Computed values

| crystal | symmetry | case | method | γ_surf [J/m^2] |
|---|---|---|---|---|
| BaNi12Be6 | R-3m, No. 166 | (40-41)-oriented surface, spin polarization neglected | r2SCAN | 2.0 |